Computed values

V_Si near the SiO2/Si(001) interface, model 3 (8.8 Å into the Si from interface 2, at a site bonded to 4 Si) was studied in TASK (remark: one site in one model; a nearby site is lower; a lower state of another sort isn't counted; the defect moves or rebonds away from this site; the carrier is trapped on other atoms nearby; the same calculation in HSE06 missed its lab check), where its transition level above valence band of Si (-1/-2) equals 0.91 eV.